{"formula": "LiAg2Ga", "sg": "Fm-3m, #225", "case": "same cell size and shape as LiAg2Al", "xc": "PBEsol", "mean nearest-neighbor separation [Å]": 2.701, "mean distance d_avg of the 8 nearest atoms from the Ga site [Å]": 2.701}
{"formula": "antiperovskite Cr3GaN", "sg": "Pm-3m", "experiment": "a = 3.868 Å (cubic)", "xc": "PBEsol", "unit-cell parameter a [Å]": 3.779, "mass per unit volume [g/cm³]": 7.379, "mean nearest-neighbor separation [Å]": 2.046}
{"formula": "ordered Zr0.5Ti0.5I4", "sg": "C2, #5", "case": "(100) biaxial strain, ε = -0.5%", "xc": "HSE06", "theoretical E_gap [eV]": 1.95}
{"formula": "Ba4Zr3SnO12", "sg": "P4/mmm, #123", "case": "+2% (001) biaxial strain, out-of-plane dimension fixed", "xc": "r²SCAN", "CBM effective mass [m0]": 0.60}
{"formula": "wurtzite gallium mononitride", "case": "P = 3 GPa", "experiment": "GaN (wurtzite, P63mc) at ambient pressure: band gap = 3.4 eV (at Γ)", "xc": "PBE0@PBE", "theoretical E_gap [eV]": 3.72}
{"formula": "yttrium orthoniobate (YNbO4)", "sg": "P2_1/c, #14", "case": "-1.2% axial strain in the [001] direction", "xc": "PBE", "remark": "doubtful: the differences between the cells may be largely numerical noise or rounding", "orientationally averaged effective hole mass (harmonic average) [m0]": 4.870}
{"formula": "In2GaP2Sb", "sg": "P3m1, #156", "xc": "PET-OMAD-S (machine-learned potential)", "bulk modulus B [GPa]": 56}
{"formula": "KAlHf2O6", "sg": "Amm2, #38", "xc": "r²SCAN", "atomic volume [Å³ per atom]": 17.5}
{"formula": "HfGe3O8", "sg": "Cmmm, #65", "case": "(001) biaxial strain, ε = -1.2%", "xc": "r²SCAN", "total energy per atom referenced to zero strain [meV atom⁻¹]": 4.106, "average in-plane stress (tensile positive) [GPa]": -5.127}
{"formula": "NbAgSi2", "sg": "P4/nmm, #129", "xc": "PBEsol", "atomic volume [Å³ per atom]": 15.2}
{"formula": "ferruccite (NaBF4)", "sg": "Cmcm", "xc": "LAK", "CBM effective mass [m0]": 0.62}
{"formula": "paraelectric lithium metaniobate", "case": "under uniaxial strain of +3% in the [1-100] direction, other dimensions fixed", "experiment": "unstrained LiNbO3 (R3c): smallest direct gap = 4.3 eV (single crystal, 298 K, direct transition)", "xc": "HSE06@PBE", "theoretical lowest direct bandgap [eV]": 4.491}
{"formula": "W2MoO9", "sg": "Cmmm, #65", "xc": "vdW-DF2", "remark": "doubtful: it includes the strain energy of another functional's geometry", "formation enthalpy [eV atom⁻¹]": -2.32}
{"formula": "HfWN2", "sg": "P-6m2", "case": "+4.5% biaxial strain in the (0001) plane", "xc": "PBE", "mean density of states in a window of roughly ±0.2 eV centred on EF [states/eV per atom]": 0.427, "average Fermi velocity [10⁵ m/s]": 3.445}
{"formula": "tetragonal lead(II) titanate", "xc": "GW (G0W0 from LDA)", "theoretical E_gap [eV]": 3.53}
{"formula": "Mg2ZnO3", "sg": "P-3m1, #164", "case": "(0001) biaxial strain, ε = +2.4%", "xc": "r²SCAN", "remark": "doubtful", "orientationally averaged effective hole mass (harmonic average) [m0]": 1.152}
{"formula": "wurtzite gallium monoarsenide", "sg": "P6_3mc, #186", "case": "(0001) biaxial strain, ε = -1.5%", "experiment": "unstrained GaAs (phase not stated): band gap = 1.4 eV (direct, absorption edge)", "xc": "PBEsol", "theoretical E_gap [eV]": 0.45}
{"formula": "Sn3S2Se", "sg": "Immm, #71", "case": "(100) biaxial strain, ε = -3%", "xc": "PBEsol", "total energy per atom referenced to zero strain [meV atom⁻¹]": 16.38, "average in-plane stress (tensile positive) [GPa]": -3.437}
{"formula": "AuPdZn2", "sg": "Fm-3m, #225", "xc": "PBE", "mass per unit volume [g/cm³]": 11.79, "mean nearest-neighbor separation [Å]": 2.708, "unit-cell parameter a [Å]": 6.254, "mean distance d_avg of the 8 nearest atoms from the Pd site [Å]": 2.708}
{"formula": "HfTi2TaO8", "sg": "Cmmm, #65", "xc": "CHGNet 0.3.0 (machine-learned potential)", "remark": "without LO-TO splitting", "highest-frequency Γ mode without LO–TO splitting [cm⁻¹]": 598}
{"formula": "manganese gallium nitride (Mn3GaN)", "sg": "Pm-3m, #221", "case": "(001) biaxial strain, ε = +1.5%", "xc": "r²SCAN", "total magnetic moment per atom [μB/atom]": 1.75}
{"formula": "Na3Ag3O2I2", "sg": "P-4m2, #115", "xc": "PBEsol", "remark": "without LO-TO splitting", "highest-frequency Γ mode without LO–TO splitting [cm⁻¹]": 396}
{"formula": "NbW", "sg": "I4_1/amd, #141", "xc": "PBE", "mass per unit volume [g/cm³]": 13.57, "mean nearest-neighbor separation [Å]": 2.802, "unit-cell parameter a [Å]": 6.468, "lattice parameter c [Å]": 6.474}
{"formula": "RbScTi2O6", "sg": "I-42m", "case": "at 5 GPa", "xc": "PBEsol", "theoretical lowest direct bandgap [eV]": 2.022}
{"formula": "SnGa2Te4", "case": "freestanding sheet", "xc": "PBEsol", "mean nearest-neighbor separation [Å]": 2.845, "vertical distance between the top and bottom atoms [Å]": 10.28, "unit-cell parameter a [Å]": 4.086, "mean distance d_avg of the 6 nearest atoms from the Ga site [Å]": 2.875}
{"formula": "vanadyl molybdate (VMoO5)", "sg": "Amm2, #38", "xc": "PBEsol", "formation enthalpy [eV atom⁻¹]": -2.14}
{"formula": "strontium aluminum tantalate (Sr2AlTaO6)", "sg": "P4/mmm, #123", "case": "(110) biaxial strain, ε = +1.5%", "xc": "mBJ", "remark": "doubtful", "CBM effective mass [m0]": 0.53}
{"formula": "Re2Cr", "sg": "P-3m1", "case": "+2.4% biaxial strain in the (10-10) plane", "xc": "r²SCAN", "mean density of states in a window of roughly ±0.2 eV centred on EF [states/eV per atom]": 1.041}
{"formula": "BAlN2", "sg": "Cm, #8", "xc": "rSCAN", "atomic volume [Å³ per atom]": 8.1}
{"formula": "L10 FeNi", "sg": "P4/mmm", "experiment": "Fe0.5Ni0.5 (alloy, Fm-3m): ordered moment = 2.6 μB (for Fe, neutron diffraction and magnetometry)", "xc": "PBE", "mean density of states in a window of roughly ±0.2 eV centred on EF [states/eV per atom]": 0.638, "average Fermi velocity [10⁵ m/s]": 4.693, "DOS spin polarization near EF [%]": -45.27, "max. atomic spin moment ms [μB]": 2.642, "relative energy E_rel vs. the CuPt-type polymorph [meV atom⁻¹]": -70.98}
{"formula": "NbW2Mo", "sg": "Pmmm, #47", "xc": "PBE", "unit-cell parameter a [Å]": 3.202, "cell length b [Å]": 4.516, "lattice parameter c [Å]": 4.551, "mass per unit volume [g/cm³]": 14.04, "mean nearest-neighbor separation [Å]": 2.768, "d_min(Nb–first shell) [Å]": 2.768}
{"formula": "Pd2ZnBi", "sg": "Fm-3m, #225", "xc": "PBEsol", "atomic volume [Å³ per atom]": 17.2}